SnGeSi4 (space group I-4m2, No. 119), -0.75% biaxial strain parallel to (001)
functional: PBEsol
volume: 22.3 Å³/atom

InSnSb (space group P3m1)
functional: LAK
energy of formation: 0.02 eV/atom

AgCoB (space group P4/nmm)
functional: PET-OMat-S (machine-learned potential)
bulk modulus: 142 GPa

LaBiRuAlO6 (space group R3, No. 146)
functional: PBEsol
energy of mixing from La2RuAlO6 and Bi2RuAlO6 in the R-3 structure: -4.410 meV/atom
Poisson's ratio (Hill average): 0.343
longitudinal speed of sound in a polycrystal: 5.708 km/s
transverse speed of sound in a polycrystal: 2.788 km/s
elastic Debye temperature: 413.3 K